Simulation summary

Crystal & System & Functional & Remark & Result \\
\hline
gallium zinc oxide (amorphous, 2 Ga per 1 Zn) & Zn atom (bonded to 5 O; to 4 O without the defect; 3.29 Å from the defect) at an O vacancy holding two H (charge 0; as two H on metals; the missing O was bonded to 2 Ga and 2 Zn; nearest metals Ga at 2.2 Å, Ga at 2.4 Å, Zn at 2.5 Å, Zn at 2.6 Å and Ga at 3.6 Å) & HSE06 on r²SCAN geometries & such values missed their lab check; a learned potential made the glass & zinc-67 quadrupolar coupling C_Q -20.0 MHz \\
indium zinc oxide (amorphous, 1 In per 5 Zn) & Zn atom (neighbours O at 1.94, 1.97 and 2.09 Å; H at 1.66 Å; nearest metal Zn at 2.46 Å; 1.66 Å from the defect) at interstitial H (charge -1; as H on metal; nearest metals Zn at 1.7 Å, Zn at 1.7 Å, Zn at 2.6 Å, In at 2.6 Å and In at 3.3 Å) & LAK on r²SCAN geometries & such values missed their lab check; a learned potential made the glass; usually not the lowest form at this charge & zinc-67 quadrupolar coupling C_Q 22.4 MHz; EFG tensor asymmetry 0.58 \\
a-InGaZnO (In:Ga:Zn = 1:3:6) & Zn atom (bonded to 4 O; 3.41 Å from the defect) at an O vacancy with one H 2.9 Å away (charge -1; as H on metal; the missing O was bonded to 1 Ga and 2 Zn; the metals nearest to the vacant site are Ga at 1.5 Å, Zn at 1.7 Å, Zn at 1.8 Å, Zn at 2.7 Å and Ga at 3.3 Å) & HSE06 on r²SCAN geometries & such values missed their lab check; a learned potential made the glass; metals trap two of the electrons, and in HSE06 such forms are almost never as stable as charge +1 & zinc-67 quadrupolar coupling C_Q -24.1 MHz \\
gallium zinc oxide (amorphous, 1 Ga per 5 Zn) & Zn atom (bonded to 4 O; 2.53 Å from the defect) at interstitial H (charge -1; as a hydroxyl; nearest metals Zn at 2.5 Å, Zn at 2.5 Å, Zn at 3.3 Å, Zn at 3.4 Å and Zn at 3.6 Å) & DFT (r2SCAN) & such values missed their lab check; a learned potential made the glass; it may ionize in a larger cell; metals trap two of the electrons, and in HSE06 such forms are almost never as stable as charge +1 & zinc-67 quadrupolar coupling C_Q -6.9 MHz; EFG tensor asymmetry 0.69 \\
gallium zinc oxide (amorphous, 1 Ga per 2 Zn) & Zn atom (bonded to 4 O; to 5 O without the defect; 3.76 Å from the defect) at an O vacancy holding one H (charge -1; as H on metal; the missing O was bonded to 1 Ga and 3 Zn; nearest metals Zn at 1.3 Å, Ga at 1.7 Å, Zn at 2.0 Å, Zn at 2.1 Å and Zn at 3.2 Å) & DFT (r2SCAN) & such values missed their lab check; a learned potential made the glass; it may ionize in a larger cell; metals trap two of the electrons, and in HSE06 such forms are almost never as stable as charge +1 & zinc-67 quadrupolar coupling C_Q -33.1 MHz; EFG tensor asymmetry 0.50 \\
gallium zinc oxide (amorphous, 1 Ga per 1 Zn) & Zn atom (bonded to 4 O; to 6 O without the defect; 3.34 Å from the defect) at interstitial H (charge -1; as a hydroxyl; nearest metals Zn at 2.3 Å, Zn at 2.4 Å, Ga at 2.6 Å, Zn at 2.9 Å and Ga at 2.9 Å) & LAK on r²SCAN geometries & such values missed their lab check; a learned potential made the glass; metals trap two of the electrons; includes a lasting rearrangement of the glass & zinc-67 quadrupolar coupling C_Q -14.8 MHz \\
a-InGaZnO (In:Ga:Zn = 2:1:3) & Zn atom (bonded to 4 O; 3.64 Å from the defect) at an O vacancy (charge 0; the missing O was bonded to 2 In and 1 Zn; nearest metals In at 1.7 Å, In at 2.2 Å, Zn at 2.4 Å, In at 3.0 Å and In at 3.1 Å) & LAK on r²SCAN geometries & such values missed their lab check; a learned potential made the glass & zinc-67 quadrupolar coupling C_Q 12.8 MHz \\
amorphous In-Zn oxide (In:Zn = 1:2) & Zn atom (bonded to 4 O at 1.93 to 2.09 Å) (the higher in coupling of 2 such), defect-free, quenched sample 4 & r²SCAN with semicore states & such values missed their lab check; a learned potential made the glass & zinc-67 quadrupolar coupling C_Q 25.3 MHz \\
amorphous In-Zn oxide (In:Zn = 1:3) & Zn atom (bonded to 4 O; 3.58 Å from the defect) at an O vacancy (charge +2; the missing O was bonded to 2 In and 2 Zn; nearest metals Zn at 2.1 Å, Zn at 2.5 Å, In at 2.5 Å, Zn at 2.9 Å and In at 2.9 Å) & DFT (r2SCAN) & such values missed their lab check; a learned potential made the glass; includes a lasting rearrangement of the glass & zinc-67 quadrupolar coupling C_Q 10.3 MHz; EFG tensor asymmetry 0.78 \\
a-InGaZnO (In:Ga:Zn = 1:1:4) & Zn atom (bonded to 5 O at 1.93 to 2.40 Å), quenched structure 5, no defects & LAK on r²SCAN geometries & such values missed their lab check; a learned potential made the glass; the sign means little, as η is near 1 & zinc-67 quadrupolar coupling C_Q 21.2 MHz \\
amorphous In-Ga-Zn oxide (In:Ga:Zn = 2:3:1) & Zn atom (bonded to 5 O at 1.94 to 2.42 Å), defect-free, quenched sample 3 & LAK on r²SCAN geometries & such values missed their lab check; a learned potential made the glass & zinc-67 quadrupolar coupling C_Q 20.3 MHz \\
amorphous phase of InGaZnO4 (270 K/ps quench) & Zn atom (bonded to 4 O; to 3 O without the defect; 3.43 Å from the defect) at an O vacancy with one H 4.0 Å away (charge -1; as H on metal; the missing O was bonded to 2 In and 1 Ga; the metals nearest to the vacant site are Zn at 1.7 Å, In at 2.0 Å, In at 2.5 Å, Zn at 3.0 Å and Ga at 3.5 Å) & HSE06 on r²SCAN geometries & such values missed their lab check; a learned potential made the glass; it may ionize in a larger cell; metals trap two of the electrons, and in HSE06 such forms are almost never as stable as charge +1 & zinc-67 quadrupolar coupling C_Q -25.5 MHz \\
a-InGaZnO (In:Ga:Zn = 1:4:1) & Zn atom (bonded to 4 O; 3.58 Å from the defect) at interstitial H (charge -1; as H on metal; nearest metals Ga at 1.6 Å, Zn at 1.8 Å, Ga at 2.8 Å, Ga at 2.9 Å and In at 3.1 Å) & HSE06 on r²SCAN geometries & such values missed their lab check; a learned potential made the glass; usually not the lowest form at this charge; includes a lasting rearrangement of the glass & zinc-67 quadrupolar coupling C_Q -23.7 MHz \\
a-InGaZnO (In:Ga:Zn = 1:2:1) & Zn atom (bonded to 4 O; 3.28 Å from the defect) at an O vacancy (charge +2; the missing O was bonded to 2 In, 1 Ga and 1 Zn; nearest metals Ga at 2.1 Å, In at 2.3 Å, Zn at 2.6 Å, In at 3.1 Å and Zn at 3.3 Å) & HSE06 on r²SCAN geometries & such values missed their lab check; a learned potential made the glass & zinc-67 quadrupolar coupling C_Q 15.5 MHz \\
amorphous In-Ga-Zn oxide (In:Ga:Zn = 4:1:1) & Zn atom (bonded to 5 O at 1.99 to 2.23 Å), defect-free, quenched sample 5 & r²SCAN with semicore states & such values missed their lab check; a learned potential made the glass; the sign means little, as η is near 1 & zinc-67 quadrupolar coupling C_Q 8.9 MHz \\
a-InGaZnO (In:Ga:Zn = 1:1:2) & Zn atom (bonded to 4 O; to 5 O without the defect; 2.40 Å from the defect) at an O vacancy holding one H (charge -1; as H on metal; the missing O was bonded to 1 In, 1 Ga and 1 Zn; nearest metals Ga at 1.7 Å, In at 2.2 Å, Zn at 2.4 Å, Zn at 3.1 Å and Zn at 3.2 Å) & HSE06 on r²SCAN geometries & such values missed their lab check; a learned potential made the glass; it may ionize in a larger cell; metals trap two of the electrons, and in HSE06 such forms are almost never as stable as charge +1 & zinc-67 quadrupolar coupling C_Q 35.3 MHz \\